HfTe3 (P21/m), (102) surface
functional: optB86b-vdW
remark: perhaps lowered by a distortion
specific surface energy: 0.35 J m-2

Co10AlB3 (Fm-3m), (111) surface
functional: DFT (r2SCAN)
specific surface energy: 2.36 J m-2

Sc8Ti9InB36 (R-3m), (01-15)-oriented surface
functional: DFT (r2SCAN)
specific surface energy: 3.02 J m-2

Rb2NiO2 (I4/mmm), (110)-oriented surface
functional: r²SCAN+U
specific surface energy: 0.21 J m-2

AcSi2 (I4_1/amd), (112)-oriented surface
functional: DFT (r2SCAN)
specific surface energy: 0.73 J m-2

RuTe2 (Pa-3), (201) surface
functional: DFT (r2SCAN)
specific surface energy: 1.17 J m-2

Rb2Ba6Sb5HO (I4/mcm), (001)-oriented surface
functional: DFT (r2SCAN)
specific surface energy: 0.37 J m-2

Mg4ZrN4 (P-1), (10-1)-oriented surface
functional: DFT (r2SCAN)
specific surface energy: 1.29 J m-2